DFT results

PBE gives tetragonal Ca2Pb3Sn2Sb (space group P-4m2, No. 115) (remark: doubtful) an enthalpy of mixing ΔH_mix from the P-4m2 end members Ca2Pb3Sn3 and Ca2Pb3Sb3 of 0.774 meV per atom.